First-principles data

fluorite-type NiSi2(111) on a hexagonal ZnO(0001)A substrate | r2SCAN+rVV10 with HSE06 band edges (remark: this method failed a lab check: a barrier's change between two metals on one substrate) | electron barrier -0.237 eV | hole barrier 2.76 eV
tetragonal TaP(101) on a rock-salt MgO(100) substrate, fit 2 | r2SCAN+rVV10 with HSE06 band edges (remark: this method failed a lab check: a barrier's change between two metals on one substrate) | electron barrier 3.58 eV | hole barrier 3.12 eV
tetragonal TaP(001) on a cubic BaSnO3(100) substrate | r2SCAN+rVV10 with HSE06 band edges (remark: this method failed a lab check: a barrier's change between two metals on one substrate) | electron barrier -0.822 eV | hole barrier 3.41 eV
Re(0001) bonded to corundum-structured Al2O3(01−12) | r2SCAN+rVV10 with HSE06 band edges | electron barrier 4.01 eV
fcc Au(111) on a rhombohedral LaAlO3(11-20) substrate | r2SCAN+rVV10 with HSE06 band edges (remark: this method failed a lab check: a barrier's change between two metals on one substrate) | electron barrier 2.04 eV | hole barrier 3.21 eV
Fm-3m YB12(100) on Fd-3m C(110), fit 2 | r2SCAN+rVV10 with HSE06 band edges (remark: this method failed a lab check: a barrier's change between two metals on one substrate) | electron barrier 4.12 eV | hole barrier 1.18 eV
cubic YMg(100) on a cubic ZnS(100) substrate, fit 2 | r2SCAN+rVV10 with HSE06 band edges (remark: this method failed a lab check: a barrier's change between two metals on one substrate) | electron barrier 1.02 eV | hole barrier 2.39 eV
Co(0001) bonded to ZrSiO4(100) | r2SCAN+rVV10 with HSE06 band edges | electron barrier 2.04 eV
body-centered tetragonal In(101) on a cubic CoCr2O4(111) substrate | r2SCAN+rVV10 with HSE06 band edges (remark: this method failed a lab check: a barrier's change between two metals on one substrate) | electron barrier 1.69 eV | hole barrier 2.17 eV
tetragonal WSi2(001) on a rock-salt MgO(100) substrate, fit 2 | r2SCAN+rVV10 with HSE06 band edges (remark: this method failed a lab check: a barrier's change between two metals on one substrate) | electron barrier 3.57 eV | hole barrier 3.12 eV
P21/m MoTe2(001) on P63mc AlN(11-20), fit 3 | r2SCAN+rVV10 with HSE06 band edges (remark: this method failed a lab check: a barrier's change between two metals on one substrate) | electron barrier 3.62 eV | hole barrier 2.02 eV
hexagonal PtSn(10-10) on an orthorhombic Sr2Ta2O7(010) substrate | r2SCAN+rVV10 with HSE06 band edges (remark: this method failed a lab check: a barrier's change between two metals on one substrate) | electron barrier 0.549 eV | hole barrier 3.81 eV